Calculated properties

F7 Mo1 Tl3 (space group Cm, monoclinic) by r2SCAN+U -> conduction-band effective mass along b 0.62 mₑ, electron effective mass along a direction 17° from [100] 1.5 mₑ, effective electron mass at 17° to the ab-plane normal 3.0 mₑ
Rb6HgS4 (space group P63mc) by r2SCAN+rVV10 -> conduction-band effective mass 0.38 mₑ
Co2 Cu3 Ni6 (space group R-3m, rhombohedral) by r²SCAN -> cobalt 3d occupation number per atom 7.7, mean energy of the filled cobalt 3d states measured from the Fermi level -3.00 eV, nickel 3d occupation number per atom 8.8, mean energy of the filled nickel 3d states measured from the Fermi level -2.14 eV, copper 3d occupation number per atom 9.8, mean energy of the filled copper 3d states measured from the Fermi level -3.05 eV
Sc2Zr3TaN6 (space group C2/m) by r²SCAN -> density of states at the Fermi energy including spin-orbit interaction 0.26 per eV per atom, cohesive energy per atom with spin-orbit coupling (SOC) 7.00 eV per atom
Sc6Rh5Sn (space group Immm) by r²SCAN -> density of states at the Fermi energy 0.40 per eV per atom
RaTc2P2 (space group I4/mmm) by r²SCAN -> unscreened Drude plasma energy 4.01 eV, lowest principal unscreened plasma frequency 2.03 eV, energy of the lowest plasmon mode 16.90 eV, localized surface plasmon resonance quality factor −ε1/ε2 at 633 nm 0.06, αs (opaque sample) 52 %, T_vis of a 10 nm film 44 %
NaPb2ScCl8 (space group P2/m) by r2SCAN+rVV10 -> computed minimum direct band gap with spin-orbit coupling 3.13 eV
C4HCl2NO2 (space group P21/c, monoclinic) by r²SCAN -> r2SCAN-calculated gap in the absence of spin-orbit effects 2.37 eV
CaCu (space group Cmcm) by r²SCAN -> enthalpy of formation -0.11 eV per atom
Ag3GaAl4 (space group Pmn21) by r²SCAN -> plasma frequency ωp 5.15 eV, r.m.s. Fermi speed 7.26 ×10⁵ m/s, resistivity–mean free path product (ρλ) 14.3 ×10⁻¹⁶ Ω m², minimum plasma frequency 4.75 eV, max. plasma freq. 5.67 eV, product of resistivity and electron mean free path along the most favourable axis 12.4 ×10⁻¹⁶ Ω m²
In3 Sc6 Zn1 (space group P21/m, monoclinic) by r²SCAN -> enthalpy of formation -0.42 eV per atom
Al1 C1 Cr1 V1 (space group P63mc, hexagonal) by r²SCAN -> ρλ product along the least favorable axis 34.0 ×10⁻¹⁶ Ω m²
Y2CuGa5 (space group I4mm) by r²SCAN -> compression modulus 67 GPa
Rh2 Y1 Zn4 (space group P42/mnm, tetragonal) by r²SCAN -> ρλ product along the least favorable axis 18.0 ×10⁻¹⁶ Ω m²
Ti1 V3 (space group Fm-3m, cubic) by r²SCAN -> average volume per atom 14.9 A^3/atom
Co1 H6 Li1 Rb2 (space group P-3m1, trigonal) by r²SCAN -> electron effective mass in the ab plane 2.0 mₑ, electron mass parallel to the c-axis 1.1 mₑ